First-principles data

r²SCAN run on KGeVCl6 (space group C2, monoclinic), spins parallel finished: maximum site-projected spin moment = 2.069 Bohr magnetons
PET-OMat-S (machine-learned potential) run on ZnMg3CsSbAs2 (space group Pmm2, orthorhombic) finished: ΔH_f = -0.50 eV per atom
r²SCAN run on Pb2ZrO2Se2 (space group I4/mmm) finished: directional harmonic mean hole mass ⟨1/m_h*⟩⁻¹ = 0.281 m_e
r2SCAN+rVV10 run on NiOF3 (space group C2/m, monoclinic), -2.4% uniaxial strain along [010] finished: longest F bond length in the first coordination shell = 2.016 angstrom, mean transverse strain ε_trans = 0.818 %
HSE run on Sc4NO3 (space group Pm-3m, cubic) finished: mean atomic volume = 10.9 Å³/atom
optPBE-vdW run on Bi2MgTe4 (space group R-3m, rhombohedral) finished: single-crystal elastic constant C13 = 17.03 GPa, single-crystal elastic constant C33 = 31.76 GPa, single-crystal elastic constant C44 = 16.82 GPa, isotropic Poisson ratio (VRH) = 0.252
PET-OMat-S (machine-learned potential) run on VTiZrN3 (space group P3m1, trigonal) finished: frequency of the lowest Γ-point optical mode (negative values denote imaginary frequencies) = 139.2 cm⁻¹
GGA-PBEsol run on ordered Zn0.5Cd0.5S0.25Se0.25Te0.5 (space group Amm2, orthorhombic), -0.8% biaxial strain in the (001) plane finished: mean atomic volume = 26.9 Å³/atom